DFT results

the first transition state in the aqueous cleavage of the Ti-N bond of Ti(NH2)3-NHTi(NH2)3 (a cluster model of a nitrogen-rich nitride of Ti) by H2O2 (keeping its O-O bond), 3 further explicit waters, etchant at 1 mol/L, a path on which the metal first binds the new group; at this point: Ti-O forms by B3LYP-D4/C-PCM => titanium–nitrogen separation along the bond to the leaving group 2.150 angstrom, absolute value of the imaginary frequency 74 cm^-1, Ti···O distance for the bond being formed 3.146 angstrom, angle between the forming bond and the leaving-group bond 93 °